Computed values

| crystal | symmetry | functional | electron effective mass m* [m₀] |
|---|---|---|---|
| Ca2BiSbO6 | R-3 | PBEsol+D3(BJ) | 0.62 |
| Cd3AlGa2Sb3Te3 | Cm | MVS | 0.12 |
| CdSiBr6 | R-3 | DFT-PBEsol | 0.28 |
| Be2CdSe2Te | Cmc21 | DFT-r2SCAN | 0.36 |
| ordered Hg0.25Mg0.75Te0.5Se0.5 | Cmm2 | DFT (LDA) | 0.11 |
| SrTeSO6 | R3 | vdW-DF3-opt1 | 1.08 |
| GeIBr2 | C2/m | rVV10 | 0.88 |
| MgCdSn2P2As2 | P1 | DFT-r2SCAN | 0.08 |